First-principles data

1. ScAl3O6 [R3]: PBE (remark: doubtful) harmonic mean of the directional hole effective masses 1.039 m_e
2. Mg2SSe [P-4m2], +1.6% uniaxial strain along [001]: r2SCAN+D3(BJ) average volume per atom 24 A^3/atom
3. orthorhombic ZrTa$_{2}$W$_{2}$C$_{5}$ [Imm2]: PBEsol average volume per atom 11 A^3/atom
4. Bi2SSeTe [R3m], R3m order with 50% unlike pairs: revPBE+D3(BJ) (remark: doubtful: it includes the strain energy of another functional's geometry) energy relative to the R3m ordering with 100% unlike pairs 5.212 meV per atom